Calculated properties

amorphous SiO2 with 4.1 OH/nm², reaction O-[C5H10F3Si]* + Ru(EtCp)2 → O-Ru(EtCp)* + [C5H10F3Si]EtCp (Ru(EtCp)2 = bis(ethylcyclopentadienyl)ruthenium) at a full inhibitor layer of (dimethylamino)dimethyl(3,3,3-trifluoropropyl)silane (bound by SiMe2(C2H4CF3)(NMe2) + H* → SiC5H10F3* + C2H7N; 2.1 per nm²), surface cell area 1.45 nm², p = 10 Pa by transition-state theory on HSE06-D3(BJ)//r2SCAN+rVV10 (remark: not checked against measurements; a higher saddle may lie on the way; one patch of a glass that a learned potential made; the slab has a lower form; with estimated vibrations) → log10(r_net / s⁻¹) per site at 150 °C, competing reactions neglected -40.4, log10(r_net / s⁻¹) per site at 250 °C, competing reactions neglected -32.6, log10(r_net / s⁻¹) per site at 350 °C, competing reactions neglected -27.8
bare Ru(0001) slab, reaction Ru(tmm)(CO)3 → C7H5O3Ru* + H* (by C-H scission; Ru(tmm)(CO)3 = tricarbonyl(trimethylenemethane)ruthenium) at a full inhibitor layer of butyl(dimethylamino)dimethylsilane (bound by SiMe2(nBu)(NMe2) → SiC8H20N* + ½ H2; 1.9 per nm²), surface cell area 1.57 nm², p = 10 Pa by transition-state theory on rev-vdW-DF2//r2SCAN+rVV10 (remark: not checked against measurements; a higher saddle may lie on the way; from a constrained structure, not a true saddle; no path to this product was searched; the inhibitors move aside, over an unknown barrier; the rate leaves out the wait in a deeper state, so may be far too fast; the top may be a constrained point on the way into the layer; with estimated vibrations) → log10(r_net / s⁻¹) per site at 150 °C, competing reactions neglected -4.1, log10(r_net / s⁻¹) per site at 250 °C, competing reactions neglected -3.6, log10(r_net / s⁻¹) per site at 350 °C, competing reactions neglected -3.3